Simulation summary

low-density non-crystalline SiO2, one H2O molecule, at the bottleneck of one simulation cell, centered 3.02 Å from the nearest atom of the unperturbed glass, shortest guest–host contact H···O 2.19 Å | r²SCAN on r²SCAN+rVV10 geometries (remark: not checked against measurements; the glass is a bond-switching model; what the saddle joins is unconfirmed; a lower path may be missing; the top is approximate, as no saddle converged) | barrier to permeation (highest point of the easiest path through the glass, relative to the free gas): -0.16 eV | barrier to diffusion (highest point of the easiest path through the glass, relative to the lowest site): 0.15 eV